Computed values

formula & system & functional & remark & result \\
\hline
reaction Ru(PhEt)(chd)(g) + 5 CH3CH2OH(g) → Ru(s) + 5 CH3CHO(g) + 7 C2H4(g) & PhEt: ethylbenzene, chd: 1,3-cyclohexadiene & CCSD(T) with measured sublimation enthalpies & - & enthalpy of reaction at 298 K 5.45 eV \\
antipolar orthorhombic (Pbca) ZrO2 with Sn on 37.5% of the cation sites & stress-free, one quasi-random Zr20Sn12O64 cell & r2SCAN+rVV10 & - & average AIM (Bader) charge of Sn 2.60 e; average AIM (Bader) charge of Zr 2.69 e; average AIM (Bader) charge of O -1.33 e \\
loss of one O atom from adsorbed OBO to the Ir(111) surface, leaving BO* and O* & - & rev-vdW-DF2 & not checked against measurements & energy of reaction with all species adsorbed separately 0.59 eV \\
amorphous Al$_{2}$O$_{3}$ bearing 7.2 OH groups per square nanometer & Si atom (in C3H7Cl2Si; bonded to C and 2 Cl, and to O of the surface) of reacted Si(nPr)Cl3 (split into C3H7Cl2Si (on O) and Cl (with no bond to the surface)), coverage 0.90 × 10¹⁴ cm⁻² & PBEsol ΔSCF on r2SCAN+rVV10 geometries & its lab check passed, but had no case like this; one small patch, and a learned potential made the glass; the surface is metastable, as it has a lower form; other products may be lower & Si 2p3/2 binding energy (referenced to the vacuum level of the adsorbate-free surface, calibrated to one measured line) 107.82 eV \\
self-trapped holes (a peroxide at charge +2) in amorphous In-Ga oxide (In:Ga = 1:5) & on atoms within a few Å of an O site at the top of the valence band, originally bonded to Ga at 1.77 Å, Ga at 1.81 Å & HISS & a learned potential made the glass; not checked against measurements, and a related check on crystals missed; one site in one model & (2+/0) defect level below the bottom of the conduction band 2.46 eV; (2+/0) defect level above the top of the valence band 1.33 eV \\
O at an interstitial site in amorphous In-Ga-Zn oxide (In:Ga:Zn = 4:1:1 at. ratio) & peroxide dumbbell when relaxed at charge 0, O–In 2.12/2.29 Å at one end, O–Ga 2.07 Å and O–In 2.17/2.49 Å at the other & DFT-r2SCAN & a learned potential made the glass; not checked against measurements, and a related check on crystals missed; a single hole may be bound too weakly; one site in one model; includes a lasting rearrangement of the glass & (−/2−) defect level below the bottom of the conduction band 0.72 eV; (−/2−) defect level above the top of the valence band 0.50 eV \\
reaction Al(CH3CH(CH2)CH3)3* → Al(CH3CH(CH2)CH3)2* + CH3CH(CH2)CH3* on Al-terminated θ-CuAl2(001) precovered with 21.9 Cu per nm² & 1.83 nm² surface supercell & RPBE//rev-vdW-DF2 & the layer has a lower arrangement that the search missed; the layer is metastable & activation energy from the adsorbed reactant 0.14 eV; transition-state energy relative to the gas-phase reactant 0.09 eV \\
H/Si(100)-(2×1) at one H per dimer atom & inhibitor layer of acetic acid (bound by AcOH + H* → C2H3O2* + H2), 1.18 nm² surface unit cell & r2SCAN+rVV10 & this method missed its lab check on layers' densities and losses; this layer may not form & saturation packing density, limited by available sites or by a loss of over 0.5 eV in energy gain relative to the first molecule 6.8 molecules per nm² \\